First-principles data

GGA-PBEsol run on ordered Sn₀.₂₅Ge₀.₇₅S [C2/m], -2% biaxial strain in the (001) plane finished: total energy per atom referenced to zero strain = 6.770 meV/atom, average in-plane stress (tensile positive) = -2.387 GPa
CHGNet 0.3.0 (machine-learned potential) run on TaNbO₅ [Pm], +2% biaxial strain in the (010) plane (remark: doubtful) finished: total energy per atom referenced to zero strain = 14.43 meV/atom, average in-plane stress (tensile positive) = 6.012 GPa
SevenNet-0 (machine-learned potential) run on NdPd2Si2 [I4/mmm], +1.6% biaxial strain in the (001) plane finished: total energy per atom referenced to zero strain = 3.651 meV/atom, average in-plane stress (tensile positive) = 2.014 GPa
MACE-MPA-0 (machine-learned potential) run on YScNb₂O₈ [P1], -0.5% uniaxial strain along [010] finished: total energy per atom referenced to zero strain = 0.174 meV/atom, σ (uniaxial, tension positive) = -0.934 GPa
PBE+D3 run on ordered Cd₀.₇₅Zn₀.₂₅S [P-43m], +1% biaxial strain in the (001) plane finished: total energy per atom referenced to zero strain = 0.791 meV/atom, average in-plane stress (tensile positive) = 0.506 GPa
MACE-MPA-0 (machine-learned potential) run on Pb₂GeSe₃ [P-3m1], +0.5% biaxial strain in the (10-10) plane finished: total energy per atom referenced to zero strain = 0.303 meV/atom, average in-plane stress (tensile positive) = 0.356 GPa
PET-MAD-S 1.6 (machine-learned potential) run on Ga₂NP [P-4m2], -1.2% uniaxial strain along [100] finished: total energy per atom referenced to zero strain = 1.400 meV/atom, σ (uniaxial, tension positive) = -2.294 GPa
DFT-LDA run on BiCl₃, ultrathin sheet, +1.6% uniaxial strain in its plane, at right angles to a shortest lattice vector finished: total energy per atom referenced to zero strain = 0.182 meV/atom, σ_2D (uniaxial, tensile positive) = 0.071 N/m
GFN1-xTB (tight binding) run on CoNiSi₄ [P4/mmm], -4.5% biaxial strain in the (001) plane, other dimensions held finished: total energy per atom referenced to zero strain = 57.58 meV/atom, average in-plane stress (tensile positive) = -16.36 GPa
DFT-LDA run on rock-salt PbTe [Fm-3m], +2.4% biaxial strain in the (111) plane, other dimensions held finished: total energy per atom referenced to zero strain = 11.80 meV/atom, average in-plane stress (tensile positive) = 2.319 GPa
GGA-PBE run on Ga2AlAsSb2 [Imm2], +4.5% shear strain between [001] and [100] finished: total energy per atom referenced to zero strain = 6.767 meV/atom, τ = 1.741 GPa
PET-MAD-S 1.6+D3(BJ) (machine-learned potential) run on InGaMgO₄ [R3m], +1.2% shear strain between [1-100] and [0001] finished: total energy per atom referenced to zero strain = 0.356 meV/atom, τ = 0.861 GPa